Simulation summary

## CrVO4-type TiPO4 (010) in Cmcm, top layer P, then 2 O and 2 O, from the bulk band edges
r2SCAN+U results
CBM depth below vacuum: 2.82 eV

## wurtzite ZnO in P63mc, nitrogen–lithium defect pair (N_O–Li_i)
HSE results
remark: N_O–Li_i(+4) may not be converged
metastable transition level (+4/+3) above E_v: 0.29 eV
metastable transition level (+4/+3) below E_c: 2.24 eV

## Rb2Bi2Se3O9F2 in Cm, rubidium vacancy (V_Rb) diffusion, ion charge: 1, path: the easiest
HSE06 on a learned potential's paths results
migration barrier: 0.84 eV

## C24H24Cl6Cu2N4O8 (001) in P-1, top layer a half layer of H, then H, C (out of CH), OH, C, CuO2H2 (out of CuO2H3) and O, from the bulk band edges
HSE results
ionization energy: 7.02 eV